DFT results

Task: estimate the r2SCAN+rVV10 result for bis(ethylcyclopentadienyl)ruthenium adsorbed on a full inhibitor layer of benzenethiol (bound by PhSH → C6H5S* + ½ H2; 5.4 per nm²), less one molecule per cell, on bare Cu(111) (1.48 nm² cell) (remark: not checked against measurements).
Answer: non-dissociative adsorption energy (negative if bound) -0.61 eV

Q: What does ωB97M-V//r2SCAN+rVV10 give for pentakis(dimethylamido)tantalum adsorbed on a full inhibitor layer of acetic acid (bound by AcOH + OH* → C2H3O2* + H2O; 0.7 per nm²) on methylated amorphous SiO<sub>2</sub> with 2.8 Si-CH<sub>3</sub>/nm² and 1.4 OH/nm² (model of SiOCH) (1.45 nm² cell) (remark: not checked against measurements; one patch of a glass that a learned potential made; the slab may have a lower form)?
A: The non-dissociative adsorption energy (negative if bound) is -0.75 eV.

Q: What does rev-vdW-DF2//r2SCAN+rVV10 give for bis(ethylcyclopentadienyl)ruthenium adsorbed on a full inhibitor layer of 3-hexyne (bound by hexyne → C6H9* + ½ H2; 3.2 per nm²) on pristine Ru(0001) (1.57 nm² cell) (remark: not checked against measurements)?
A: The non-dissociative adsorption energy (negative if bound) is -0.66 eV.

Task: estimate the HSE06-D3(BJ)//r2SCAN+rVV10 result for methoxo(methyl)bis(methylcyclopentadienyl)hafnium adsorbed on a full inhibitor layer of butylphosphonic acid (bound by BuPO3H2 + OH* → PC4H10O3* + H2O; 3.3 per nm²) on amorphous HfO<sub>2</sub> with 6.7 OH/nm² (1.19 nm² cell) (remark: not checked against measurements; one patch of a glass that a learned potential made).
Answer: non-dissociative adsorption energy (negative if bound) -0.93 eV

Task: estimate the r2SCAN+rVV10 result for (dimethylamino)trimethylsilane adsorbed on pristine amorphous Al<sub>2</sub>O<sub>3</sub> (1.11 nm² cell) (remark: one patch of a glass that a learned potential made).
Answer: non-dissociative adsorption energy (negative if bound) -1.95 eV

Task: estimate the r2SCAN+rVV10 result for (cyclopentadienyl)tris(dimethylamido)hafnium adsorbed on a full inhibitor layer of butylamine (bound by BuNH2 → C4H10N* + ½ H2; 6.1 per nm²) on bare W(110) (1.48 nm² cell) (remark: not checked against measurements).
Answer: non-dissociative adsorption energy (negative if bound) -0.62 eV

Task: estimate the r2SCAN+rVV10 result for HfCl4 adsorbed on a full inhibitor layer of aniline (bound by aniline → C6H6N* + ½ H2; 4.5 per nm²), less one molecule per cell, on pristine TiN(100) (1.78 nm² cell) (remark: not checked against measurements).
Answer: non-dissociative adsorption energy (negative if bound) -0.74 eV

Q: What does optB88-vdW//r2SCAN+rVV10 give for MoO2Cl2 adsorbed on a full inhibitor layer of CF3COOH (bound by CF3COOH → C2OF3* + O* + ½ H2; 3.9 per nm²), less one molecule per cell, on pristine Mo(110) (1.54 nm² cell) (remark: not checked against measurements)?
A: The non-dissociative adsorption energy (negative if bound) is -1.96 eV.

Q: What does HSE06-D3(BJ)//r2SCAN+rVV10 give for (cyclopentadienyl)tris(dimethylamido)hafnium adsorbed on a full inhibitor layer of benzotriazole (bound by benzotriazole + NH2* → C6H4N3* + NH3; 3.4 per nm²), less one molecule per cell, on amorphous Si<sub>3</sub>N<sub>4</sub> surface with 4.3 NH<sub>2</sub> nm⁻² and 4.3 NH nm⁻² (1.16 nm² cell) (remark: not checked against measurements; one patch of a glass that a learned potential made; the slab has a lower form)?
A: The non-dissociative adsorption energy (negative if bound) is -1.01 eV.